Simulation summary

formula; symmetry; case; functional; volume [Å³/atom]
BiSbTe3; P3m1, trigonal; +3% uniaxial strain along [11-20]; MACE-MPA-0+D3(BJ) (machine-learned potential); 33